Computed values

Within transition-state theory on ωB97M-V//r2SCAN+rVV10, the reaction O-H* + RuCp2 → O-Ru(C5H5)* + CpH (RuCp2 = bis(cyclopentadienyl)ruthenium) at a full inhibitor layer of (dimethylamino)trimethylsilane (bound by SiMe3(NMe2) + H* → SiC3H9* + C2H7N; 0.7 per nm²) on methylated a-SiO2 representing SiOCH, with surface densities of 2.8 nm⁻² for Si-CH3 and 1.4 nm⁻² for OH (cell footprint 1.45 nm², gas pressure set to 10 Pa) (remark: not checked against measurements; one patch of a glass that a learned potential made; the slab may have a lower form; with estimated vibrations) is found to have an E_a(from adsorbed state, 250 °C) in the Arrhenius rate law of 2.76 eV, a log10[k(250 °C)/s⁻¹] for the adsorbed precursor state reacting of -14.5, a log10 of the reverse rate constant in s⁻¹ at 250 °C of 6.0, a −k_B d ln k_des/d(1/T) of the gaseous product at 250 °C of 1.17 eV, a log10 of the rate coefficient for desorption of the gaseous product in s⁻¹ at 250 °C of 7.3 and a lg of the reactive collision probability at the surface at 250 °C of -25.3.